Calculated properties

With RPBE, we obtain for Zn diffusion along the coincidence interface of Cu(111) with Al-terminated α-Al2O3(0001) (commensurate 13:4 interface supercell, rotated 13.9°, Al2O3 strained -4.2%/-4.2%) (remark: the same calculation in r2SCAN missed its lab check; an idealized interface; the cell's two interfaces act on each other across the thin layer) a relative stability of substitutional Zn (energy above the lowest-energy Zn state there) of 0.02 eV.